compound & symmetry & case & method & remark & result & experiment \\
\hline
rock-salt SrTe & Fm-3m & Hg substituting for Sr, 1 in 16 & AM05 & doubtful: it includes the strain energy of another functional's geometry & substitution energy E_sub 4.3 eV & - \\
wurtzite aluminium antimonide & P6_3mc & (11-20) facet, thickness t = 6.5 Å & HSE06@PBE & - & calculated bandgap 1.0 eV & bulk AlSb (zincblende, F-43m): band gap = 1.58 eV (300 K) \\